Simulation summary

TaN (space group P-62m), Hf migration by the vacancy mechanism, on Ta's site, paired with a vacancy of Ta
functional: r2SCAN meta-GGA
Bader charge of Hf in the lowest-energy configuration: 2.03 e
μ(Hf) in the lowest-energy state: 0 μ_B
defect relaxation volume in the ground state: -1.4 Å³
minimum Hf-N distance in the ground state: 2.20 Å